Al_Ga defect near the interface between amorphous HfO2 and the amorphous InGaZnO4 beneath it, z = 2.9 Å into amorphous InGaZnO4, with z = 0 at interface 1 by DFT-HSE06 (remark: one site in one model; involves a charge at which the stack's own anions bond to each other; this method missed its lab check) → (+2/0) charge transition level above the a-InGaZnO4 VBM 1.07 eV
glassy MgSiO3, reaction Si-O + H2 → Si-H + H-O of one molecule with one Si-O bond, at one typical 1.73 Å bond of the attacked SiO4 unit, leaving O shared by 2 Si and 1 Mg, its other bonds at 94° and 158° to this one by PBE0-D3(BJ) on r2SCAN+rVV10 geometries (remark: the same calculation in r2SCAN+rVV10 missed its lab check on reaction energies; a learned potential made the glass; other bonds change too; the search is unsure in glasses with a metal) → reaction energy relative to the gas-phase molecule and the pristine glass (negative = exothermic) 1.55 eV
the reaction CH3C(C)CH2* → CH3C(C)CH* + H* on Al/Ru-terminated RuAl(110) by rev-vdW-DF2 → transition-state C–H bond length for the bond being broken 1.56 Å, imaginary frequency of the transition state (magnitude, rigid slab) 826 1/cm, net Bader charge on the adsorbate in the activated complex -1.41 e, zero-point vibrational energy correction to the forward reaction barrier -0.15 eV
the reaction Ru(cymene)(tmm)* → Ru(cymene)* + tmm* on Ru(0001) precovered with 7.5 CO per nm², 1.59 nm² cell, cymene: p-cymene, tmm: trimethylenemethane by r2SCAN+rVV10//rev-vdW-DF2 (remark: the same calculation in rev-vdW-DF2 missed its lab check on clean surfaces' barriers; the path may rise further; only an estimate, as no saddle converged) → transition-state energy relative to the adsorbed reactant 0.91 eV
HfZrO4 (space group Pc), Co on Hf's site, polar orthorhombic phase, Hf and Zr in alternate (001) planes, charge -2, spin 3/2, about C1 symmetry, nucleus: O with 1 Hf at 2.09 Å, 2 Zr at 2.11 to 2.19 Å and 1 Co at 2.26 Å, 2.26 Å from the atom with the most spin by DD-PBE0 on HSE06 geometries → isotropic ¹⁷O HFCC -9.06 MHz, uniaxial hyperfine constant b of the oxygen-17 nucleus (A∥ = a + 2b) -2.41 MHz, N↑ − N↓ in the atom's Voronoi cell 0.030 electrons
α-cristobalite SiO2(101) with 4.9 single silanols per nm², band of the antisymmetric Mo-Cl stretch of Cl bonded to Mo (one mode per cell) at the reacting site before the step O-MoCl4* + BEt3 → O-MoEtCl3* + BEt2Cl (earlier: MoCl5 binds at O-H and loses Cl as HCl), 1.6 nm² cell by r2SCAN+rVV10 (remark: such values missed their lab check in r2SCAN+rVV10; less sure, as it couples to atoms that were held) → harmonic vibrational wavenumber ν̃ 429 1/cm, harmonic wavenumber after deuteration (H → D) 435 1/cm
amorphous Ga-Zn oxide (Ga:Zn = 2:1), O atom (bonded to 3 Ga; 2.53 Å from the defect) at interstitial H (charge -1; as a hydroxyl; nearest metals Ga at 2.4 Å, Ga at 2.4 Å, Ga at 2.6 Å, Ga at 2.9 Å and Ga at 3.0 Å) by DFT-r2SCAN (remark: not checked against measurements; a learned potential made the glass; metals trap two of the electrons; includes a lasting rearrangement of the glass; without the cell's charged background, about 0.2 eV higher per unit of positive charge; with the core hole its sign may differ) → O 1s binding energy shift in the initial-state approximation, relative to the O mean in the pristine film 0.34 eV, initial-state ΔBE(O 1s) vs. the same atom without the defect -0.48 eV
bare β-Si3N4 (0001) surface, Cl atom (bonded to Si; Cl-Si 2.20 Å) of intact adsorbed Si2Cl6, θ = 0.67 nm⁻² by PBEsol ΔSCF on r2SCAN+rVV10 geometries (remark: not checked against measurements; the surface is metastable, as it has a lower form; partly dissociated, with a bond stretched by over 18%; at best metastable, as a reacted form is lower) → Cl 2p3/2 XPS chemical shift referenced to the Cl atom bonded to Si in the free Si2Cl6 molecule -2.71 eV
the aqueous oxidation of the Si-Si bond of SiF3-SiH3 (a cluster model of silicon) by HO2⁻, 3 further explicit waters, etchant at 1 mol/L, multistep oxidation by LC-ωPBE-D3(BJ)/SMD//B3LYP-D4 (remark: this method missed its lab check) → Gibbs energy of the fourth transition state relative to the separated reactants (Si-O forms, Si-Si breaks, O-O breaks and H transfer, 25 °C) 7.1 kJ/mol
oxygen interstitial (O_i) in a-InGaZnO4 quenched at a rate of 270 K/ps, site stable as a peroxide at charge 0, O coordinated by Ga (1.98 Å) and Ga (2.12 Å), its partner O by In (2.09 Å) and In (2.22 Å) by DFT-r2SCAN (remark: a learned potential made the glass; not checked against measurements, and a related check on crystals missed; one site in one model; includes a lasting rearrangement of the glass) → (0/−2) thermodynamic transition level above the valence band edge 0.10 eV
Hf(NH2)Br* fragmentation step giving HfBr* + NH2* on a HfN(100) slab with an Hf/N mixed termination by harmonic transition-state theory on RPBE//rev-vdW-DF2 → base-10 logarithm of the forward reaction rate constant in s⁻¹ at 200 °C -3.9, base-10 logarithm of the forward reaction rate constant in s⁻¹ at 300 °C -1.0, base-10 logarithm of the forward reaction rate constant in s⁻¹ at 400 °C 1.0, base-10 logarithm of the per-site reverse rate constant in s⁻¹ at 300 °C and unit coverages 11.3
the reaction TiCpCl3* → Ti(cyclo[CCHCHCHCH])Cl3* + H* on Al-terminated γ-TiAl(110) precovered with 7.3 CH3 per nm², 1.37 nm² cell by rev-vdW-DF2 (remark: this method missed its lab check on clean surfaces' barriers; the surface itself rearranges; the layer rearranges into a lower form than its reference; the barrier may be too high, as the path starts above the reactants' lowest state; counts from the reactant's rearranged layer; the top may be too high, as its layer is in a higher form than the reactant's; a lower path, on which other bonds change too, may exist) → transition-state energy relative to the adsorbed reactant 2.62 eV
hydroxylated (111)-oriented MgO slab with 13.1 bridged OH groups per nm², surface O atom (bonded to 2 H and 3 Mg; donating 2 H bonds to O; 0.3 Å above the adsorbate-free surface's top heavy atom) beside reacted acetylacetone (enol) (split into C5H7O2 (with no bond to the surface) and H (on O)), θ = 1.09 nm⁻² by PBEsol ΔSCF on r2SCAN+rVV10 geometries (remark: other products may be lower) → BE(O 1s) relative to E_vac of the surface prior to adsorption (single-line experimental calibration) 535.66 eV, O 1s binding energy shift relative to the substrate peak 3.30 eV
gaseous SiMe3(OPh), name: trimethyl(phenoxy)silane by binary-encounter-Bethe (BEB) theory on G0W0 levels//ωB97X-D3(BJ) (remark: this method missed its lab check) → maximum total electron ionization cross section σ_max 28.3 Å²
3C-SiC (space group F-43m), N on C's site next to a vacancy of C, 3C polytype, charge 0, Cs symmetry, atom: the defect's N, with 3 Si as neighbours by PBEsol at r2SCAN's lattice → Einstein frequency along the stiffest axis (all other atoms fixed) 694 1/cm
rutile TiO2 with 2 In for Ti and 1 Mo for Ti in 16 formula units, lowest arrangement found, stress-free, space group P1, the ideal rutile cell's axes a ≤ b, single domain at 0 K and fixed strain by DFT-PBEsol (remark: the same calculation in r2SCAN+rVV10 missed its lab check; the rutile cell can't hold a distortion that may lower it; undoped rutile TiO2 comes out much too soft) → min. principal dielectric constant (static) 50.7, second-largest principal static dielectric constant 122, max. principal static k-value 221